Q: What does TASK give for interstitial H near the interface of amorphous Al2O3 on amorphous SiO2 (3.6 Å into the amorphous SiO2 from interface 1, bonded to 1 O at charge +1, bonded to 1 Si at charge -1) (remark: one site in one model; a metastable level in HSE06; its depth differs with its charge; the same calculation in HSE06 missed its lab check)?
A: The thermodynamic transition level ε(+1/0) relative to the valence band maximum of amorphous Al<sub>2</sub>O<sub>3</sub> is 4.53 eV and the thermodynamic transition level ε(0/-1) relative to the valence band maximum of amorphous Al<sub>2</sub>O<sub>3</sub> is 2.03 eV.